When MnPt₄Co₂Ni₂ in Immm, no. 71 is calculated with PBEsol+DMFT, the maximum dynamically screened moment of a d shell in the paramagnetic state is 3.677 μB and the largest unscreened (instantaneous) d-shell local moment is 3.826 μB.